Calculated properties

Compound; Symmetry; System; Theory; Remark; Result
(010)-oriented Al2 Ga1 In1 Se1 Te3 surface; #71; 14.6 Å film; GGA-PBEsol; -; DOS within ~0.2 eV of EF 0.449 states/eV per atom
(11-20)-oriented Co2 Ni1 Pd1 surface; #166; 6.4 Å film; GGA-PBEsol; -; "DOS within ~0.2 eV of EF 1.313 states/eV per atom; spin polarization near the Fermi level -64.58 %; maximum local spin moment 1.894 μB"
I1 K1 Pt1 S6; #149; -; RPBE; doubtful: the average over energy may be far from the value at the Fermi level itself, and can even change the other way; DOS within ~0.2 eV of EF 1.333 states/eV per atom
Cu1 O1; #131; -; GGA-PBE; -; "DOS within ~0.2 eV of EF 0.563 states/eV per atom; mean Fermi velocity ⟨vF⟩ 2.926 10⁵ m/s"
Pt1 Si1 V1; -; (110) surface slab, about 8 Å thick (on the ordered crystal's own axes), with Zr for the outermost Si; GGA-PBEsol; -; "DOS within ~0.2 eV of EF 0.673 states/eV per atom; spin polarization near the Fermi level 41.75 %; maximum local spin moment 1.491 μB"
TaN; P-62m; -; GGA-PBE; -; DOS within ~0.2 eV of EF 0.099 states/eV per atom
(010)-oriented Ga surface; #64; 3.8 Å film; GGA-PBEsol; doubtful; DOS within ~0.2 eV of EF 0.414 states/eV per atom
(100)-oriented Ge1 Pd1 Pt1 Si1 surface; #31; 5.4 Å film; DFT-LDA; -; DOS within ~0.2 eV of EF 0.447 states/eV per atom
hcp Li; P63/mmc; (0001) surface, 5.0 Å film; GGA-PBEsol; -; DOS within ~0.2 eV of EF 0.541 states/eV per atom
PtNiSi2; Pmn21; (010) surface, 16.2 Å film; PW91; -; DOS within ~0.2 eV of EF 0.412 states/eV per atom
phi-AgIn2; #140; -; PW91; -; DOS within ~0.2 eV of EF 0.398 states/eV per atom
(100)-oriented Cu2 Mg1 Se4 Sn1 surface; #12; 6.3 Å film; GGA-PBEsol; -; DOS within ~0.2 eV of EF 0.456 states/eV per atom
(0001)-oriented dhcp Au surface; -; 4.8 Å film; GGA-PBEsol; -; DOS within ~0.2 eV of EF 0.305 states/eV per atom
(10-10)-oriented hcp Pd surface; #194; 4.7 Å film; revPBE; -; DOS within ~0.2 eV of EF 1.729 states/eV per atom
Au4Ag; R-3m; (10-11) surface, 7.6 Å film; PBE+D4; -; DOS within ~0.2 eV of EF 0.302 states/eV per atom
RuNi2Si6; P-3m1; (10-10) surface, 10.0 Å film; BLYP; -; DOS within ~0.2 eV of EF 0.322 states/eV per atom
(110)-oriented Mo1 W2 surface; #67; 5.1 Å film; r²SCAN; -; DOS within ~0.2 eV of EF 0.883 states/eV per atom
Cs; P63/mmc; (0001) surface, 17.6 Å film; GGA-PBEsol; -; DOS within ~0.2 eV of EF 1.254 states/eV per atom
AuCu; P-6m2; (11-20) surface, 7.1 Å film; r²SCAN; -; DOS within ~0.2 eV of EF 0.313 states/eV per atom
NbN; -; (10-10) film, about 8 Å thick, with Ta for the outermost Nb; r2SCAN+SOC; -; DOS within ~0.2 eV of EF 0.455 states/eV per atom
ThAgPO; -; (100) film, about 8 Å thick (on the ordered crystal's own axes), with Sn for the outermost Th; r2SCAN+SOC; -; DOS within ~0.2 eV of EF 0.554 states/eV per atom
(010)-oriented ordered W0.6Mo0.4 surface; #69; 8.9 Å film; GGA-PBEsol; -; DOS within ~0.2 eV of EF 0.826 states/eV per atom
B2 Ta3; -; (100) surface slab, about 9 Å thick, with V for the outermost Ta; GGA-PBE; -; DOS within ~0.2 eV of EF 0.644 states/eV per atom
Mo1 Si6 W2; #71; -; GGA-PBE; doubtful; DOS within ~0.2 eV of EF 0.089 states/eV per atom
(100)-oriented C5 Hf1 Ta4 surface; #12; 9.1 Å film; GGA-PBEsol; -; DOS within ~0.2 eV of EF 0.429 states/eV per atom
4H-NbSe2; -; nanosheet, 5 layers; GGA-PBEsol; -; DOS within ~0.2 eV of EF 0.867 states/eV per atom
(110)-oriented W surface; -; 11.2 Å film; revPBE; -; DOS within ~0.2 eV of EF 0.685 states/eV per atom
MnCo2; P-3m1; -; DFT-LDA; -; "DOS within ~0.2 eV of EF 1.475 states/eV per atom; mean Fermi velocity ⟨vF⟩ 2.975 10⁵ m/s"
TiW2; Fmmm; -; DFT-LDA; -; "DOS within ~0.2 eV of EF 0.989 states/eV per atom; mean Fermi velocity ⟨vF⟩ 4.648 10⁵ m/s"
TaWSi4; -; (010) film, about 8 Å thick ({001} on the underlying tetragonal axes); LDA (VWN); doubtful; DOS within ~0.2 eV of EF 0.397 states/eV per atom
(11-20)-oriented Ca2 P1 surface; #166; 6.2 Å film; r²SCAN; -; DOS within ~0.2 eV of EF 0.492 states/eV per atom
Mo3 Se2 Te6 W1; #6; nanosheet, 2 layers; GGA-PBEsol; -; DOS within ~0.2 eV of EF 0.294 states/eV per atom